First-principles data

1. HgPt<sub>2</sub>Ca<sub>2</sub> in Immm: r2SCAN meta-GGA volume 22.3 Å3/atom
2. Na2Nb2(P2O7)3 in P63/m: r2SCAN meta-GGA volumetric mass density 2.76 g/cc, formation energy ΔE<sub>cp</sub> relative to the most competing phases -30 meV per atom, cohesion energy 5.57 eV per atom
3. ZnMg<sub>2</sub>TeO<sub>6</sub> in P-1: r2SCAN meta-GGA volumetric mass density 5.02 g/cc, formation energy ΔE<sub>cp</sub> relative to the most competing phases 11 meV per atom, cohesion energy 4.46 eV per atom
4. NbLi<sub>3</sub>Se<sub>4</sub> in Pmn2<sub>1</sub>: a switching path (energies and Berry phases in r²SCAN+rVV10) intrinsic coercive field 24.5 MV/cm
5. Mg<sub>2</sub>LuSbO<sub>6</sub> in R3: HSE06 hybrid DFT computed minimum direct band gap 5.21 eV, computed band gap including spin-orbit coupling 5.09 eV, volumetric mass density 6.41 g/cc, formation energy ΔE<sub>cp</sub> relative to the most competing phases 43 meV per atom
6. LuB<sub>3</sub>O<sub>6</sub> in Ibam: r²SCAN+rVV10 heat of formation -2.98 eV per atom
7. ScVB4 in Pmmm: r2SCAN meta-GGA net magnetization 0.00 μ_B/atom
8. Sn6SiO8 in F-43m: r²SCAN+rVV10 computed Kane parameter E<sub>p</sub> for the transition across the lowest direct bandgap 0.01 eV
9. ScLuAs<sub>2</sub> in R-3m: r²SCAN+rVV10 heat of formation -1.66 eV per atom
10. NiB in Cmcm: r2SCAN meta-GGA lowest plasma frequency ω<sub>p</sub> along any direction 4.30 eV, maximum plasma frequency over all directions 5.72 eV, square root of the Fermi-surface average of v_F² 5.47 10⁵ m/s, resistivity scaling figure of merit ρ<sub>0</sub> × λ 10.9 10⁻¹⁶ Ω m², product of bulk resistivity and mean free path along the most favourable axis 8.7 10⁻¹⁶ Ω m², product of bulk resistivity and mean free path along the least favourable axis 14.3 10⁻¹⁶ Ω m²
11. SrLa3InSe3 in Pm-3m: r²SCAN+rVV10 heat of formation -1.86 eV per atom
12. ThB<sub>2</sub> in P6/mmm: r2SCAN meta-GGA r2SCAN electron-phonon resistivity at 300 K in the lowest-resistivity direction 12.66 uOhm cm, r2SCAN electrical resistivity anisotropy ratio (max/min) 1.16, electrical resistivity due to phonon scattering at 77 K, calculated with Ziman's formula and the r2SCAN functional 1.42 uOhm cm, temperature coefficient of the phonon-limited resistivity at 300 K in r2SCAN 0.461 % per K, Drude mean free time of electrons at 300 K from the r2SCAN functional 17.4 fs, r2SCAN plasma frequency 4.49 eV
13. In<sub>2</sub>PdMg<sub>2</sub> in P4/mmm: r²SCAN+rVV10 volume 20.2 Å3/atom
14. GaInAu<sub>2</sub>Mg<sub>2</sub> in P-4m2: r2SCAN meta-GGA transparency bandwidth above the lowest plasmon energy 0.00 eV, hyperbolic window width ΔE 0.00 eV, C* 32, L* 93, CIELAB red–green component -10, CIE 1976 colour parameter b* 31
15. RaSnS2 in C2/m: r²SCAN+rVV10 computed E<sub>g</sub> 1.49 eV
16. RbIO<sub>2</sub>F<sub>2</sub> in P2<sub>1</sub>: r²SCAN+rVV10 volumetric mass density 4.35 g/cc, cohesion energy 3.22 eV per atom